First-principles data

We ran HSE06 on SrLa2SnO6 (R3) (R3 order with 40% unlike pairs) (remark: doubtful: a label or description may not fit the structure that was computed) and found that its volume is 16 Å³/atom.